Calculations on Cu4Au2Te (P4/nmm) with r²SCAN yield a volume per atom of 15.6 Å³ per atom.
With r2SCAN+rVV10, we obtain for Nd₄B₄C₄TeSe₂ (Cmce) a volume per atom of 15.9 Å³ per atom.
Calculations on NiB (I41/amd) with r²SCAN yield an enthalpy of formation of -0.23 eV atom⁻¹. Experiment gives NiB (orthorhombic, Cmcm) a formation enthalpy of -46.4 kJ/mol (298 K).
Calculations on Y4Pt9Al24 (Amm2) with r²SCAN yield an enthalpy of formation of -0.99 eV atom⁻¹.